First-principles data

[r2SCAN] InScPt2Ga2 in P-3m1, pressurized to 7.5 GPa: change in volume = -5.598 %
[HSE06+D3] ordered Ga0.5Al0.5Se0.875S0.125 in P3m1, pressurized to 4.5 GPa: change in volume = -11.46 %
[r2SCAN] MgNi4Ga3 in R-3m, pressurized to 8 GPa: change in volume = -4.640 %
[r2SCAN] Y3P2Bi in P-3m1, pressurized to 2 GPa: change in volume = -2.417 %
[PBEsol] Gd2MoO6 in I-42m, pressurized to 16 GPa: change in volume = -9.666 %
[r2SCAN] ordered Ta1.25Nb0.75MnIn in I4mm, pressurized to 7.5 GPa: change in volume = -4.069 %
[r2SCAN] TaV2Nb2Si10 in I4/mmm, pressurized to 5 GPa: change in volume = -2.575 %
[r2SCAN+D3(BJ)] Mo3S2Te4 in P3m1, pressurized to 3 GPa: change in volume = -5.986 %
[rev-vdW-DF2] ZnCd2Sn3O6 in P4mm, pressurized to 2 GPa: change in volume = -6.545 %
[r2SCAN] Sc3In3SnSe8 in R-3m, pressurized to 4 GPa: change in volume = -9.058 %
[HSE06] Rb2ZrI3Br3 in R-3m, pressurized to 1 GPa: change in volume = -8.566 %
[r2SCAN] Ge5SSe2Te2 in R-3m, at 2 GPa: change in volume = -3.095 %
[r2SCAN] RuCoIr6 in P4/mmm, pressurized to 10 GPa: change in volume = -2.578 %
[r2SCAN] Ti3GaN2 in P63/mmc, pressurized to 7.5 GPa: change in volume = -3.493 %
[HSE06+D3] ordered In0.625Ga0.375Se0.875S0.125 in P3m1, pressurized to 2 GPa: change in volume = -6.775 %
[r2SCAN] Fe7Co5PtNi in P4mm, pressurized to 20 GPa: change in volume = -8.009 %